| Compound | Case | Theory | Remark | Electric quadrupole coupling constant C_Q of the O-17 nucleus [MHz] |
|---|---|---|---|---|
| amorphous In-Ga-Zn oxide (In:Ga:Zn = 5:1:3) | O atom (bonded to 3 In and 1 Zn at 1.99 to 2.28 Å) (the lower in coupling of 2 such), defect-free, quenched sample 3 | HSE06 on r2SCAN geometries | such values missed their lab check; a learned potential made the glass | -2.80 |
| amorphous In-Zn oxide (In:Zn = 1:1) | O atom (bonded to 3 In; 2.71 Å from the defect) at an O vacancy holding one H (charge +1; as H on metal; the missing O was bonded to 1 In and 3 Zn; nearest metals Zn at 1.9 Å, Zn at 2.0 Å, Zn at 2.1 Å, Zn at 2.7 Å and In at 3.0 Å) | LAK on r2SCAN geometries | such values missed their lab check; a learned potential made the glass; includes a lasting rearrangement of the glass | 4.56 |